Computed values

Task: estimate the r2SCAN+rVV10 result for Ba2MnZn2Sb2O2 [I4/mmm].
Answer: average volume per atom 21.1 Å3/atom

Q: What does r²SCAN give for In₇P₃As₃Sb [R3m, #160]?
A: The calculated electronic band gap is 0.00 eV.

Q: What does r²SCAN give for CaZrN₂ [R3̄m, #166]?
A: The elastic tensor component C33 is 350.0 GPa, the elastic tensor component C44 is 117.1 GPa, the Poisson's ratio (Hill) is 0.197, the longitudinal wave velocity of the polycrystalline aggregate is 8.447 km s⁻¹, the polycrystalline shear wave velocity is 5.189 km s⁻¹ and the θD from elastic constants is 719.0 K.

Q: What does r²SCAN give for ordered In₀.₅Ga₀.₅N [I4̄2d, #122] ((001) in-plane biaxial strain of -1%)?
A: The average volume per atom is 13.3 Å3/atom.